Simulation summary

isolated neutral Be–Na atom pair, lowest electronic state found, spin-unrestricted by scalar-relativistic r²SCAN => net number of unpaired spins (0.05 Å apart) 3, net number of unpaired spins (0.07 Å apart) 1, net number of unpaired spins (0.1 Å apart) 1, net number of unpaired spins (0.125 Å apart) 3, net number of unpaired spins (0.15 Å apart) 3, net number of unpaired spins (0.2 Å apart) 3
Hf0.5Zr0.5O2 (polar orthorhombic, Pca2_1) co-doped with Al on 6.25% and Sc on 6.25% of cation sites, with charge-compensating vacancies on 3.12% of the O sublattice, stress-free, one quasi-random Hf14Zr14Al2Sc2O62 cell by GGA-PBEsol (remark: not checked against measurements; a more distorted form of the stress-free polar phase is lower) => lattice constant a 5.203 Å, lattice constant b 5.028 Å, lattice constant c 5.035 Å
bare NiSi(010), in the setting Pnma, whose b is the shortest axis, C atom (in C4H10AlO; bonded to H, O and 2 C) of reacted AlMe2(OiPr) (split into C4H10AlO (on Ni and Si) and CH3 (on Si)), coverage 0.44 per nm² by r²SCAN ΔSCF on r²SCAN+rVV10 geometries (remark: its lab check passed, but had no case like this; the thin slab distorts; the surface is metastable, as it has a lower form; other products may be lower) => core-level C 1s binding energy (from the Fermi level, calibrated to one measured line) 286.84 eV
Cu2O [Pn-3m], interstitial H next to interstitial H, in its lowest form at each charge by HSEsol (remark: not checked against measurements) => relaxation volume (charge +1, Fermi level at the valence band top) 13.9 Å³, relaxation volume (charge +1, Fermi level at the conduction band bottom) 17.6 Å³
La2PBr2 [No. 164], r2SCAN structure by HSE06 + Boltzmann transport with a constant mean free path (remark: not checked against measurements; without dispersion, so weakly bound layers or chains may lie too far apart) => transverse orbital magnetoresistance Δρ/ρ (averaged over three axes, with field times mean free path at 100 T nm) 0.43 %, transverse orbital magnetoresistance Δρ/ρ (averaged over three axes, with field times mean free path at 1000 T nm) 30 %, longitudinal orbital magnetoresistance Δρ/ρ (averaged over three axes, with field times mean free path at 100 T nm) 0.16 %, longitudinal orbital magnetoresistance Δρ/ρ (averaged over three axes, with field times mean free path at 1000 T nm) 13 %
Si, pair made of lithium in an interstitial position and a vacancy (Li(i)–v(Si)), charge +1, spin 1, about Cs symmetry, nucleus: Si with 3 Si at 2.35 to 2.36 Å, 3.97 Å from the atom with the most spin by r²SCAN on HSE06 geometries (remark: rough, as it's sensitive to the k-mesh; the isotropic part lacks core polarization) => isotropic ²⁹Si hyperfine coupling a 3.87 MHz, axial ²⁹Si hyperfine coupling b (A∥ = a + 2b) 6.19 MHz
amorphous SiO2 with 4.1 OH per nm², reaction C11H19O2* + H2 → Hthd + H* at a full inhibitor layer of 2,2,6,6-tetramethyl-3,5-heptanedione (enol) (bound by Hthd + OH* → C11H19O2* + H2O; 1.4 per nm²), 1.45 nm² cell by HSE06-D3(BJ)//r²SCAN+rVV10 (remark: r2SCAN+rVV10 missed its lab check on layers' densities and losses; one patch of a glass that a learned potential made; the reference surface relaxed to a lower form; the slab has a lower form) => activation barrier (from the adsorbed state) 1.93 eV, transition-state energy (relative to the separated reactants) 1.86 eV, reaction energy (from the separated reactants to the adsorbed products) 0.51 eV, reaction energy (from the separated reactants to the separated products) 1.47 eV, desorption energy of the gaseous product 0.96 eV
H_i close to the Si(001)–Si3N4 boundary, 1.0 Å into the Si from interface 1, bonded to 1 N at charge +1, bonded to 1 Si at charge -1 by HSE (remark: one site in one model; this method missed its lab check; includes rebonding) => mass-weighted displacement ΔQ between the charge states (+1/-1) 5.3 amu^½ Å